Simulation summary

Task: estimate the HSE06 result for NaY(CO3)F2 (Pnma).
Answer: optical permittivity ε_opt 2.37, refractive index 1.54, birefringence Δn 0.168, below-gap reflectance 0.045 and electronic contribution to the polarizability 7.52 Å³ per formula unit
Experimentally, NaY(CO3)F2 (Pnma) has a refractive index of 1.457 (at 589 nm, least principal value).

Task: estimate the HSE06 result for Cd2ZnS3 (Imm2).
Answer: optical permittivity ε_opt 5.17, refractive index 2.27, birefringence Δn 0.015, below-gap reflectance 0.151 and electronic contribution to the polarizability 19.4 Å³ per formula unit

Q: What does r²SCAN give for Cu2HgSiSe2S2 (C2)?
A: The optical permittivity ε_opt is 9.63, the ionic dielectric constant ε_ion is 4.93, the refractive index is 3.10, the birefringence Δn is 0.148, the below-gap reflectance is 0.263 and the electronic contribution to the polarizability is 29.5 Å³ per formula unit.

Q: What does r2SCAN+U and HSE06 give for RbWO(P2O7) (P21/c)?
A: The optical permittivity ε_opt is 2.67, the ionic dielectric constant ε_ion is 4.14, the refractive index is 1.63, the birefringence Δn is 0.042, the below-gap reflectance is 0.058 and the electronic contribution to the polarizability is 15.3 Å³ per formula unit.

Task: estimate the HSE06 result for Mg2ZnP2 (P3m1).
Answer: optical permittivity ε_opt 9.07, refractive index 3.01, birefringence Δn 0.083, below-gap reflectance 0.251 and electronic contribution to the polarizability 15.9 Å³ per formula unit

Q: What does r2SCAN and PBEsol+U give for Cu2O3 (R-3c)?
A: The optical permittivity ε_opt is 49.5, the ionic dielectric constant ε_ion is 5.56, the refractive index is 7.04, the birefringence Δn is 0.437, the below-gap reflectance is 0.564 and the electronic contribution to the polarizability is 10.5 Å³ per formula unit.

Task: estimate the r²SCAN result for MgZnS2 (Pmn21).
Answer: optical permittivity ε_opt 4.52, ionic dielectric constant ε_ion 2.90, refractive index 2.13, birefringence Δn 0.036, below-gap reflectance 0.130 and electronic contribution to the polarizability 10.9 Å³ per formula unit

Q: What does r2SCAN+U and HSE06 give for MgMnF4 (C2/c)?
A: The optical permittivity ε_opt is 2.15, the ionic dielectric constant ε_ion is 6.06, the refractive index is 1.47, the birefringence Δn is 0.022, the below-gap reflectance is 0.036 and the electronic contribution to the polarizability is 4.54 Å³ per formula unit.
Experimentally, MgMnF4 (phase not stated) has a refractive index of 1.42 (at 589 nm, middle principal value).

Q: What does HSE06 give for BaZnSn2F8 (P-1)?
A: The optical permittivity ε_opt is 2.93, the refractive index is 1.71, the birefringence Δn is 0.103, the below-gap reflectance is 0.069 and the electronic contribution to the polarizability is 17.2 Å³ per formula unit.

Q: What does HSE06 give for MgSO4 (Pnma)?
A: The optical permittivity ε_opt is 2.43, the refractive index is 1.56, the birefringence Δn is 0.005, the below-gap reflectance is 0.048 and the electronic contribution to the polarizability is 5.26 Å³ per formula unit.
Measurements on MgSO4 (orthorhombic, Cmcm) find a refractive index of 1.56 (at 589 nm, single value).

Task: estimate the HSE06 result for Mg2CoF6 (R3).
Answer: optical permittivity ε_opt 1.99, refractive index 1.41, birefringence Δn 0.019, below-gap reflectance 0.029 and electronic contribution to the polarizability 6.40 Å³ per formula unit

Q: What does HSE06 give for Ba2P7I (P21/m)?
A: The optical permittivity ε_opt is 6.21, the refractive index is 2.49, the birefringence Δn is 0.048, the below-gap reflectance is 0.183 and the electronic contribution to the polarizability is 40.2 Å³ per formula unit.